Relaxed structures from a DFT study of interstitial S at the 1/2⟨110⟩ 60° dislocation in Al (Fm-3m)

They can include metastable forms and reference structures, such as a clean host or a free molecule. Learned potentials proposed many of the starting structures, and made any amorphous part.

The defect in the dipole's cell (Al630S), relaxed in PBEsol with the first 426 atoms held:
631
Lattice="43.3893 0 -0.7098 1.2841 27.7781 0.7352 0 0 8.5178" pbc="T T T"
Al 42.283 10.453 -0.291
Al 39.009 12.646 -0.262
Al 24.313 5.518 -0.17
Al 40.767 8.048 -0.192
Al 37.442 10.248 -0.186
Al 37.671 3.33 -0.068
Al 29.294 5.449 -0.14
Al 34.268 5.519 -0.109
Al 39.254 5.678 -0.104
Al 26.018 7.792 -0.125
Al 30.944 7.769 -0.119
Al 21.109 7.94 -0.125
Al 35.867 7.873 -0.133
Al 27.684 10.086 -0.096
Al 32.569 10.109 -0.125
Al 22.811 10.21 -0.08
Al 41.154 1.187 -0.003
Al 42.734 3.523 -0.03
Al 2.209 8.272 0.344
Al 3.698 10.674 0.251
Al 0.896 5.864 0.652
Al 2.873 1.386 0.794
Al 4.491 3.717 0.83
Al 44.328 24.488 0.819
Al 40.845 26.63 0.753
Al 41.233 19.77 0.943
Al 42.745 22.14 0.854
Al 8.019 1.49 0.991
Al 42.991 15.171 1.014
Al 39.718 17.365 1.043
Al 18.273 1.177 1.109
Al 13.153 1.408 1.09
Al 9.747 3.768 1.118
Al 6.125 5.994 1.135
Al 41.42 12.756 1.096
Al 20.053 3.373 1.179
Al 14.944 3.61 1.175
Al 21.814 5.596 1.242
Al 43.195 8.152 1.166
Al 39.868 10.345 1.187
Al 36.594 12.546 1.214
Al 35.153 3.246 1.332
Al 26.805 5.466 1.262
Al 31.78 5.468 1.298
Al 36.758 5.592 1.316
Al 16.768 5.804 1.251
Al 41.759 5.77 1.322
Al 11.492 6.012 1.274
Al 28.48 7.762 1.299
Al 33.406 7.808 1.298
Al 23.559 7.853 1.292
Al 18.676 8.045 1.302
Al 38.322 7.954 1.264
Al 13.914 8.303 1.338
Al 25.244 10.131 1.331
Al 30.127 10.079 1.312
Al 35.008 10.167 1.269
Al 38.609 1.086 1.392
Al 40.196 3.424 1.367
Al 9.278 8.399 1.398
Al 20.391 10.314 1.353
Al 15.6 10.571 1.396
Al 22.07 12.585 1.393
Al 17.28 12.84 1.433
Al 10.841 10.766 1.463
Al 12.485 13.056 1.479
Al 18.94 15.113 1.468
Al 14.131 15.335 1.505
Al 9.285 15.421 1.545
Al 15.8 17.611 1.541
Al 2.543 26.828 1.519
Al 4.59 8.361 1.597
Al 6.091 10.733 1.584
Al 7.673 13.087 1.55
Al 4.438 15.35 1.617
Al 1.169 17.57 1.647
Al 6.042 17.709 1.586
Al 10.927 17.733 1.557
Al 2.744 19.945 1.594
Al 17.502 19.881 1.586
Al 12.593 20.028 1.586
Al 7.667 20.05 1.58
Al 4.342 22.299 1.57
Al 14.298 22.302 1.631
Al 9.317 22.37 1.6
Al 5.97 24.639 1.578
Al 7.621 26.969 1.622
Al 2.851 12.971 1.67
Al 16.026 24.549 1.694
Al 10.992 24.67 1.651
Al 12.698 26.944 1.728
Al 1.298 10.569 1.763
Al 17.784 26.762 1.766
Al 1.9 3.621 2.147
Al 0.314 1.288 2.159
Al 3.465 5.945 2.217
Al 41.802 24.394 2.223
Al 43.389 26.731 2.198
Al 5.437 1.463 2.298
Al 43.678 19.864 2.326
Al 7.12 3.751 2.441
Al 43.83 12.869 2.449
Al 42.132 17.473 2.403
Al 15.714 1.298 2.523
Al 10.59 1.477 2.476
Al 42.283 10.453 2.548
Al 40.58 15.061 2.495
Al 17.508 3.488 2.596
Al 12.357 3.721 2.583
Al 40.767 8.048 2.648
Al 39.009 12.646 2.577
Al 29.294 5.449 2.7
Al 24.312 5.518 2.669
Al 34.268 5.519 2.73
Al 19.304 5.694 2.663
Al 39.254 5.678 2.736
Al 14.176 5.92 2.684
Al 8.78 6.023 2.666
Al 26.018 7.792 2.714
Al 30.943 7.769 2.72
Al 21.109 7.94 2.714
Al 35.867 7.873 2.706
Al 16.274 8.166 2.736
Al 27.684 10.086 2.743
Al 32.569 10.109 2.714
Al 37.442 10.248 2.653
Al 41.154 1.187 2.837
Al 37.671 3.33 2.771
Al 42.734 3.523 2.809
Al 11.592 8.408 2.785
Al 22.811 10.21 2.76
Al 17.988 10.436 2.791
Al 13.221 10.698 2.846
Al 19.672 12.708 2.832
Al 6.946 8.365 2.88
Al 8.466 10.761 2.934
Al 14.886 12.964 2.875
Al 10.078 13.096 2.929
Al 16.541 15.235 2.907
Al 11.711 15.399 2.942
Al 18.22 17.507 2.947
Al 5.264 13.044 3.023
Al 6.861 15.402 2.995
Al 3.602 17.651 3.031
Al 8.484 17.739 2.988
Al 13.367 17.689 2.969
Al 5.204 20.01 3.003
Al 15.051 19.967 3.008
Al 10.131 20.057 3.002
Al 1.852 22.226 2.984
Al 6.83 22.35 3.002
Al 11.806 22.353 3.037
Al 3.457 24.572 2.968
Al 8.481 24.676 3.034
Al 5.082 26.911 2.983
Al 3.698 10.674 3.091
Al 2.017 15.271 3.087
Al 16.796 22.224 3.058
Al 13.506 24.626 3.097
Al 10.161 26.978 3.105
Al 2.209 8.272 3.184
Al 15.237 26.868 3.173
Al 0.896 5.864 3.491
Al 2.873 1.386 3.633
Al 40.845 26.63 3.592
Al 4.491 3.717 3.669
Al 42.745 22.14 3.694
Al 44.328 24.488 3.658
Al 8.019 1.49 3.83
Al 41.233 19.77 3.782
Al 18.273 1.177 3.948
Al 13.153 1.408 3.929
Al 41.42 12.756 3.935
Al 42.991 15.171 3.853
Al 39.718 17.365 3.882
Al 20.053 3.373 4.018
Al 14.944 3.61 4.014
Al 9.747 3.768 3.958
Al 6.125 5.994 3.974
Al 43.195 8.152 4.005
Al 39.868 10.345 4.027
Al 26.805 5.466 4.102
Al 31.78 5.468 4.137
Al 21.814 5.596 4.082
Al 16.768 5.804 4.09
Al 11.492 6.012 4.114
Al 28.48 7.762 4.138
Al 33.406 7.808 4.137
Al 23.559 7.853 4.131
Al 18.676 8.045 4.142
Al 38.322 7.954 4.104
Al 35.008 10.167 4.108
Al 36.594 12.546 4.053
Al 38.609 1.086 4.231
Al 35.153 3.246 4.171
Al 40.196 3.424 4.206
Al 36.758 5.592 4.155
Al 41.759 5.77 4.161
Al 13.914 8.303 4.177
Al 9.278 8.399 4.238
Al 25.244 10.131 4.17
Al 30.127 10.079 4.152
Al 20.391 10.314 4.192
Al 15.6 10.571 4.235
Al 22.07 12.585 4.233
Al 10.841 10.766 4.302
Al 17.28 12.84 4.272
Al 12.485 13.056 4.318
Al 18.94 15.113 4.308
Al 14.131 15.335 4.344
Al 4.59 8.361 4.436
Al 6.091 10.733 4.423
Al 7.673 13.087 4.389
Al 9.285 15.421 4.384
Al 15.8 17.611 4.38
Al 6.042 17.709 4.425
Al 10.927 17.733 4.397
Al 2.744 19.945 4.433
Al 17.502 19.881 4.426
Al 12.593 20.028 4.425
Al 7.667 20.05 4.419
Al 4.342 22.299 4.409
Al 9.317 22.37 4.44
Al 5.97 24.639 4.417
Al 2.543 26.828 4.358
Al 2.851 12.971 4.509
Al 4.438 15.35 4.456
Al 1.169 17.57 4.487
Al 14.298 22.302 4.47
Al 16.026 24.549 4.533
Al 10.992 24.67 4.49
Al 7.621 26.969 4.461
Al 1.298 10.569 4.602
Al 17.784 26.762 4.605
Al 12.698 26.944 4.567
Al 0.314 1.288 4.998
Al 1.9 3.621 4.986
Al 43.389 26.731 5.037
Al 5.437 1.463 5.137
Al 3.465 5.945 5.056
Al 41.802 24.394 5.062
Al 42.132 17.473 5.243
Al 43.678 19.864 5.165
Al 10.59 1.477 5.316
Al 7.12 3.751 5.281
Al 43.83 12.869 5.289
Al 40.58 15.061 5.334
Al 15.714 1.298 5.362
Al 17.508 3.488 5.436
Al 12.357 3.721 5.422
Al 42.283 10.453 5.387
Al 39.009 12.646 5.417
Al 29.294 5.449 5.539
Al 24.312 5.518 5.508
Al 19.304 5.694 5.502
Al 14.176 5.92 5.523
Al 8.78 6.023 5.506
Al 35.867 7.873 5.545
Al 40.767 8.048 5.487
Al 37.442 10.248 5.493
Al 37.671 3.33 5.61
Al 42.734 3.523 5.648
Al 34.268 5.519 5.57
Al 39.254 5.678 5.575
Al 26.018 7.792 5.553
Al 30.944 7.769 5.56
Al 21.109 7.94 5.553
Al 16.274 8.166 5.576
Al 11.592 8.408 5.624
Al 27.684 10.086 5.582
Al 32.569 10.109 5.554
Al 22.811 10.21 5.599
Al 17.988 10.436 5.63
Al 41.154 1.187 5.676
Al 6.946 8.365 5.72
Al 13.221 10.698 5.685
Al 19.672 12.708 5.671
Al 14.886 12.964 5.714
Al 16.541 15.235 5.746
Al 8.466 10.761 5.773
Al 10.078 13.096 5.768
Al 6.861 15.402 5.835
Al 11.711 15.399 5.781
Al 18.22 17.507 5.787
Al 8.484 17.739 5.827
Al 13.367 17.689 5.809
Al 5.204 20.01 5.842
Al 15.051 19.967 5.847
Al 10.131 20.057 5.841
Al 1.852 22.226 5.823
Al 6.83 22.35 5.841
Al 3.457 24.572 5.807
Al 5.082 26.911 5.823
Al 3.698 10.674 5.93
Al 5.264 13.044 5.863
Al 2.017 15.271 5.926
Al 3.602 17.651 5.871
Al 16.796 22.224 5.897
Al 11.806 22.353 5.877
Al 13.506 24.626 5.936
Al 8.481 24.676 5.873
Al 10.161 26.978 5.945
Al 2.209 8.272 6.023
Al 15.237 26.868 6.012
Al 0.896 5.864 6.33
Al 40.845 26.63 6.432
Al 2.873 1.386 6.472
Al 4.491 3.717 6.508
Al 42.745 22.14 6.533
Al 44.328 24.488 6.497
Al 41.233 19.77 6.622
Al 8.019 1.49 6.669
Al 42.991 15.171 6.692
Al 39.718 17.365 6.722
Al 18.273 1.177 6.787
Al 13.153 1.408 6.769
Al 9.747 3.768 6.797
Al 6.125 5.994 6.814
Al 43.195 8.152 6.845
Al 41.42 12.756 6.775
Al 20.053 3.373 6.858
Al 14.944 3.61 6.853
Al 26.805 5.466 6.941
Al 21.814 5.596 6.921
Al 16.768 5.804 6.929
Al 38.322 7.954 6.943
Al 35.008 10.167 6.948
Al 39.868 10.345 6.866
Al 36.594 12.546 6.893
Al 35.153 3.246 7.01
Al 40.196 3.424 7.046
Al 31.78 5.468 6.976
Al 36.758 5.592 6.995
Al 41.759 5.77 7
Al 11.493 6.012 6.953
Al 28.48 7.762 6.977
Al 33.406 7.808 6.976
Al 23.559 7.853 6.971
Al 18.676 8.045 6.981
Al 13.914 8.303 7.016
Al 25.244 10.131 7.01
Al 30.127 10.079 6.991
Al 20.391 10.314 7.032
Al 38.609 1.086 7.071
Al 9.278 8.399 7.077
Al 15.6 10.571 7.074
Al 10.841 10.766 7.142
Al 22.07 12.585 7.072
Al 17.28 12.84 7.112
Al 18.94 15.113 7.147
Al 7.673 13.087 7.228
Al 12.485 13.056 7.157
Al 14.131 15.335 7.183
Al 9.285 15.421 7.223
Al 15.8 17.611 7.219
Al 10.927 17.733 7.236
Al 4.342 22.299 7.248
Al 2.543 26.828 7.197
Al 4.59 8.361 7.275
Al 6.091 10.733 7.262
Al 2.851 12.971 7.348
Al 4.438 15.35 7.295
Al 1.169 17.57 7.326
Al 6.042 17.709 7.265
Al 2.744 19.945 7.273
Al 17.502 19.881 7.265
Al 12.593 20.028 7.264
Al 7.667 20.05 7.258
Al 14.298 22.302 7.31
Al 9.317 22.37 7.279
Al 5.97 24.639 7.256
Al 10.992 24.67 7.33
Al 7.621 26.969 7.301
Al 1.298 10.569 7.442
Al 16.026 24.549 7.372
Al 17.784 26.762 7.445
Al 12.698 26.944 7.406
Al 0.314 1.288 7.838
Al 1.9 3.621 7.826
Al 3.465 5.945 7.895
Al 41.802 24.394 7.901
Al 43.389 26.731 7.876
Al 5.437 1.463 7.977
Al 43.678 19.864 8.005
Al 7.12 3.751 8.12
Al 43.83 12.869 8.128
Al 42.132 17.473 8.082
Al 15.714 1.298 8.202
Al 10.59 1.477 8.155
Al 40.58 15.061 8.174
Al 17.508 3.488 8.275
Al 12.357 3.721 8.262
Al 19.304 5.694 8.341
Al 8.78 6.023 8.345
Al 14.176 5.92 8.362
Al 16.274 8.166 8.415
Al 11.592 8.408 8.464
Al 17.988 10.436 8.47
Al 13.221 10.698 8.524
Al 19.672 12.708 8.511
Al 6.946 8.365 8.559
Al 8.466 10.761 8.613
Al 14.886 12.964 8.553
Al 10.078 13.096 8.607
Al 16.541 15.235 8.586
Al 11.711 15.399 8.621
Al 18.22 17.507 8.626
Al 13.367 17.689 8.648
Al 3.457 24.572 8.647
Al 5.264 13.044 8.702
Al 6.861 15.402 8.674
Al 3.602 17.651 8.71
Al 8.484 17.739 8.667
Al 5.204 20.01 8.681
Al 15.051 19.967 8.687
Al 10.131 20.057 8.68
Al 1.852 22.226 8.663
Al 16.796 22.224 8.737
Al 6.83 22.35 8.681
Al 11.806 22.353 8.716
Al 8.481 24.676 8.713
Al 5.082 26.911 8.662
Al 2.017 15.271 8.766
Al 13.506 24.626 8.776
Al 10.161 26.978 8.784
Al 15.237 26.868 8.852
Al 25.919 0.876 -0.253
Al 20.823 1.07 -0.307
Al 27.626 3.14 -0.167
Al 22.588 3.276 -0.23
Al 34.179 12.464 -0.168
Al 30.996 0.847 -0.109
Al 32.636 3.181 -0.098
Al 29.327 12.381 -0.093
Al 36.077 1.003 -0.039
Al 24.475 12.479 -0.048
Al 28.916 24.036 0.32
Al 23.617 24.242 0.273
Al 25.447 26.426 0.377
Al 30.632 26.287 0.6
Al 35.779 26.464 0.732
Al 34.227 24.149 0.762
Al 39.296 24.303 0.805
Al 32.873 21.785 0.928
Al 37.802 21.955 0.884
Al 36.402 19.56 1.046
Al 23.373 0.959 1.129
Al 38.172 14.951 1.129
Al 28.46 0.807 1.249
Al 25.108 3.197 1.211
Al 33.359 14.766 1.245
Al 34.919 17.146 1.158
Al 30.127 3.137 1.291
Al 31.757 12.4 1.291
Al 30.147 16.99 1.317
Al 31.643 19.409 1.291
Al 33.522 0.906 1.359
Al 26.895 12.408 1.351
Al 28.534 14.683 1.352
Al 23.721 14.855 1.418
Al 25.374 17.119 1.446
Al 20.617 17.381 1.505
Al 27.043 19.388 1.487
Al 22.327 19.658 1.554
Al 28.952 21.636 1.575
Al 24.216 21.917 1.622
Al 19.26 22.131 1.638
Al 26.185 24.111 1.693
Al 21.075 24.353 1.701
Al 28.017 26.321 1.839
Al 22.871 26.549 1.776
Al 31.486 23.888 2.104
Al 33.163 26.326 2.097
Al 36.786 24.224 2.216
Al 38.322 26.548 2.165
Al 35.354 21.869 2.306
Al 40.275 22.045 2.292
Al 38.809 19.664 2.405
Al 20.825 1.07 2.533
Al 37.312 17.256 2.515
Al 25.915 0.879 2.58
Al 22.586 3.276 2.61
Al 35.769 14.849 2.606
Al 34.024 19.447 2.552
Al 30.986 0.828 2.727
Al 27.625 3.14 2.67
Al 32.634 3.178 2.739
Al 29.327 12.379 2.746
Al 34.178 12.463 2.672
Al 30.951 14.69 2.719
Al 32.527 17.063 2.653
Al 36.079 1.005 2.798
Al 24.476 12.479 2.79
Al 26.118 14.746 2.809
Al 27.756 17.005 2.809
Al 29.359 19.297 2.846
Al 21.329 14.98 2.863
Al 22.999 17.251 2.9
Al 24.693 19.523 2.944
Al 19.923 19.771 2.992
Al 21.73 22.024 3.046
Al 26.647 21.777 3.069
Al 23.618 24.244 3.121
Al 18.546 24.456 3.122
Al 28.743 24.003 3.158
Al 25.445 26.422 3.217
Al 20.327 26.657 3.193
Al 30.602 26.237 3.427
Al 34.241 24.147 3.589
Al 39.3 24.305 3.645
Al 35.779 26.464 3.566
Al 32.932 21.769 3.725
Al 37.817 21.954 3.73
Al 36.406 19.564 3.883
Al 30.276 21.787 3.898
Al 23.373 0.962 3.969
Al 38.171 14.953 3.97
Al 34.917 17.151 3.996
Al 28.463 0.816 4.083
Al 30.129 3.136 4.126
Al 25.109 3.195 4.05
Al 31.758 12.398 4.13
Al 33.359 14.755 4.083
Al 31.675 19.366 4.131
Al 33.539 0.921 4.194
Al 26.893 12.407 4.19
Al 28.529 14.68 4.186
Al 30.151 16.962 4.158
Al 23.719 14.854 4.257
Al 25.377 17.117 4.282
Al 20.617 17.379 4.345
Al 27.028 19.358 4.309
Al 22.315 19.645 4.39
Al 24.157 21.901 4.461
Al 19.262 22.13 4.475
Al 21.072 24.353 4.541
Al 26.217 24.115 4.572
Al 22.88 26.546 4.618
Al 28 26.363 4.675
Al 31.681 24.02 4.942
Al 33.213 26.366 4.934
Al 38.319 26.547 5.005
Al 40.276 22.044 5.134
Al 36.784 24.226 5.054
Al 38.809 19.663 5.247
Al 35.355 21.873 5.154
Al 25.918 0.884 5.423
Al 20.824 1.069 5.372
Al 22.586 3.277 5.448
Al 35.766 14.848 5.447
Al 37.309 17.26 5.355
Al 34.034 19.456 5.39
Al 27.626 3.141 5.509
Al 34.18 12.464 5.512
Al 32.536 17.04 5.496
Al 31.005 0.856 5.566
Al 36.081 1.004 5.638
Al 32.638 3.185 5.578
Al 29.326 12.38 5.584
Al 24.475 12.476 5.629
Al 26.114 14.744 5.647
Al 30.951 14.685 5.562
Al 29.345 19.269 5.641
Al 21.329 14.978 5.704
Al 27.754 16.981 5.65
Al 23.001 17.248 5.737
Al 24.678 19.515 5.782
Al 19.924 19.77 5.833
Al 26.614 21.717 5.859
Al 21.713 22.023 5.889
S 29.079 21.757 5.96
Al 23.625 24.244 5.961
Al 28.922 24.164 6.02
Al 18.545 24.456 5.962
Al 20.328 26.658 6.031
Al 25.447 26.431 6.062
Al 30.657 26.314 6.264
Al 34.251 24.142 6.442
Al 35.781 26.465 6.405
Al 32.848 21.779 6.524
Al 39.297 24.305 6.484
Al 37.807 21.957 6.572
Al 36.402 19.568 6.728
Al 23.375 0.965 6.81
Al 38.171 14.952 6.809
Al 34.918 17.152 6.839
Al 28.474 0.827 6.928
Al 25.11 3.195 6.891
Al 33.357 14.761 6.928
Al 31.672 19.328 6.934
Al 33.541 0.924 7.036
Al 30.132 3.141 6.968
Al 26.893 12.407 7.028
Al 31.756 12.401 6.971
Al 28.529 14.674 7.028
Al 30.141 16.957 6.998
Al 23.719 14.852 7.098
Al 25.375 17.116 7.121
Al 20.617 17.379 7.184
Al 27.017 19.339 7.167
Al 22.318 19.647 7.235
Al 24.152 21.901 7.291
Al 19.262 22.13 7.319
Al 26.257 24.113 7.376
Al 21.068 24.353 7.38
Al 28.03 26.364 7.532
Al 22.881 26.545 7.453
Al 31.665 24.081 7.775
Al 33.225 26.382 7.775
Al 38.318 26.544 7.845
Al 30.498 21.669 7.927
Al 36.774 24.218 7.899
Al 35.304 21.876 7.983
Al 40.277 22.044 7.973
Al 38.807 19.665 8.087
Al 37.313 17.257 8.194
Al 34.016 19.458 8.237
Al 35.766 14.849 8.286
Al 32.524 17.067 8.345
Al 30.949 14.695 8.402
Al 26.116 14.746 8.485
Al 21.33 14.98 8.544
Al 27.75 16.994 8.502
Al 29.328 19.279 8.485
Al 23.001 17.251 8.575
Al 24.694 19.523 8.632
Al 19.925 19.771 8.673
Al 26.618 21.748 8.658
Al 21.728 22.025 8.733
Al 18.546 24.457 8.8
Al 20.326 26.658 8.87
